Computed values

According to PBEsol, Sb4AlP5 (space group I-4m2) has a mean density of states in a window of roughly ±0.2 eV centred on E_F of 0.352 states/eV per atom.
According to AM05, Nb3Zn2 (space group #139) has a mean density of states in a window of roughly ±0.2 eV centred on E_F of 0.833 states/eV per atom.